[r2SCAN] zinc blende ZnS (space group F-43m, No. 216), fluorine dopant on a sulfur site: net atomic charge of F from Bader analysis, defect charge state +1 = -0.79 e, net atomic charge of F from Bader analysis, defect charge state -1 = -0.83 e
[r2SCAN] alpha-niobium dioxide, fluorine dopant on an oxygen site, 16f position, CN = 3 (Nb), average neighbour distance 2.08 Å: net atomic charge of F from Bader analysis, defect charge state +1 = -0.78 e